Crystal	System	Method	Remark	NQCC C_Q for Ga-71 [MHz]	Asymmetry η_Q of the quadrupole coupling tensor
non-crystalline In-Ga oxide of metal composition In:Ga = 1:5	Ga atom (bonded to 4 O at 1.85 to 1.91 Å), undefected host, quenched structure no. 5	r2SCAN	such values missed their lab check; a learned potential made the glass	19.4	0.73